DFT results

## LiTl2CrCl6 in P-3m1
r2SCAN+U results
spin polarisation of a current along its best direction: 0.0 %
largest altermagnetic splitting: 0.00 eV
mean altermagnetic splitting: 0.000 eV

## Co2InSe3 in I-4m2
r2SCAN results
spin polarisation of a current along its best direction: 94 %
largest altermagnetic splitting: 1.31 eV
mean altermagnetic splitting: 0.307 eV
lead of the best altermagnetic order over the best other: 1.2 meV per magnetic atom

## CsVCl3 in P63/mmc
r2SCAN+U results
spin polarisation of a current along its best direction: 0.0 %
largest altermagnetic splitting: 0.00 eV
mean altermagnetic splitting: 0.000 eV
lead of the best altermagnetic order over the best other: -0.2 meV per magnetic atom

## NiFeO2(OH)2 in Fdd2
r2SCAN+U results
spin polarisation of a current along its best direction: 0.0 %
largest altermagnetic splitting: 0.00 eV
mean altermagnetic splitting: 0.000 eV
lead of the best altermagnetic order over the best other: -2.1 meV per magnetic atom

## monoclinic Cr2Li5O8Ru in C2, #5
r2SCAN results
spin polarisation of a current along its best direction: 0.0 %
largest altermagnetic splitting: 0.00 eV
mean altermagnetic splitting: 0.000 eV
lead of the best altermagnetic order over the best other: -4.1 meV per magnetic atom

## monoclinic Cl2CoF4K2 in C2/m, #12
r2SCAN+U results
spin polarisation of a current along its best direction: 0.0 %
largest altermagnetic splitting: 0.00 eV
mean altermagnetic splitting: 0.000 eV

## orthorhombic AsMn2TeTl in Cmcm, #63
r2SCAN results
spin polarisation of a current along its best direction: 0.0 %
largest altermagnetic splitting: 0.00 eV
mean altermagnetic splitting: 0.000 eV
lead of the best altermagnetic order over the best other: -98.0 meV per magnetic atom

## tetragonal AsCoMn2N in I4/mcm, #140
r2SCAN results
spin polarisation of a current along its best direction: 36 %
largest altermagnetic splitting: 0.76 eV
mean altermagnetic splitting: 0.169 eV
lead of the best altermagnetic order over the best other: 41.2 meV per magnetic atom

## hexagonal TlCoCl3 (thallium cobalt trichloride) in P63/mmc, #194
r2SCAN+rVV10 results
spin polarisation of a current along its best direction: 0.0 %
largest altermagnetic splitting: 0.00 eV
mean altermagnetic splitting: 0.000 eV
lead of the best altermagnetic order over the best other: -389.7 meV per magnetic atom

## KReBr4Cl2 in C2/c
r2SCAN results
spin polarisation of a current along its best direction: 0.0 %
largest altermagnetic splitting: 0.00 eV
mean altermagnetic splitting: 0.000 eV
lead of the best altermagnetic order over the best other: -9.8 meV per magnetic atom

## rhombohedral Cd2CrGa3O8 in R-3m, #166
r2SCAN+U results
spin polarisation of a current along its best direction: 0.0 %
largest altermagnetic splitting: 0.00 eV
mean altermagnetic splitting: 0.000 eV

## orthorhombic HMnNiO3 in Cmc21, #36
r2SCAN+U results
spin polarisation of a current along its best direction: 0.0 %
largest altermagnetic splitting: 0.00 eV
mean altermagnetic splitting: 0.000 eV
lead of the best altermagnetic order over the best other: -13.8 meV per magnetic atom

## tetragonal RbCuCl3 (rubidium copper trichloride) in P4/mbm, #127
r2SCAN results
spin polarisation of a current along its best direction: 0.0 %
largest altermagnetic splitting: 0.00 eV
mean altermagnetic splitting: 0.000 eV

## monoclinic FFeO4Se in C2/c, #15
r2SCAN+U results
spin polarisation of a current along its best direction: 0.0 %
largest altermagnetic splitting: 0.00 eV
mean altermagnetic splitting: 0.000 eV
lead of the best altermagnetic order over the best other: -0.3 meV per magnetic atom

## LiVI3 in R3c
r2SCAN+U+rVV10 results
spin polarisation of a current along its best direction: 0.0 %
largest altermagnetic splitting: 0.00 eV
mean altermagnetic splitting: 0.000 eV
lead of the best altermagnetic order over the best other: -8.6 meV per magnetic atom

## monoclinic LiMnO3 in Cc, #9
r2SCAN results
spin polarisation of a current along its best direction: 0.0 %
largest altermagnetic splitting: 0.00 eV
mean altermagnetic splitting: 0.000 eV
lead of the best altermagnetic order over the best other: -125.9 meV per magnetic atom